Computed values

| formula | space group | method | computed smallest direct gap [eV] |
|---|---|---|---|
| beta-indium(I) chloride | Cmcm | DD-RSH-CAM | 2.487 |